First-principles data

Q: What does r2SCAN+rVV10 give for a full inhibitor layer of acetic acid (bound by AcOH + OH* → C2H3O2* + H2O) on w-CoO(0001) with a bridging OH density of 5.7 × 10¹⁴ cm⁻² (Co native oxide model) (1.40 nm² surface unit cell, packing density 5.7 molecules/nm²)?
A: The average O-Co bond length to the surface is 1.95 Å, the mean Bader charge summed over the atoms of a molecule's largest adsorbed fragment is -0.71 e and the change in the surface-normal dipole moment per cell compared with the uninhibited surface, positive if its positive end is on the vacuum side is 0.22 e Å.